Compound; Symmetry; Method; Largest instantaneous local moment along one axis by DMFT [μB]; Paramagnet's largest lasting local moment along one axis by DMFT [μB]; Gap of the paramagnet by DMFT [eV]
Rb3Cr(O2)4; I-42m; PBEsol+DMFT at 600 K, paramagnetic; 1.84; 1.1; 2.1
sodium manganese iodide Na2Mn3I8; R-3m; PBEsol+DMFT at 600 K, paramagnetic; 4.87; 4.9; 4.0
cesium cobalt chloride CsCoCl3; P63/mmc; PBEsol+DMFT at 600 K, paramagnetic; 2.89; 2.9; 3.8
Cr2SiO4; Fddd; PBEsol+DMFT at 600 K, paramagnetic; 3.93; 3.9; 2.1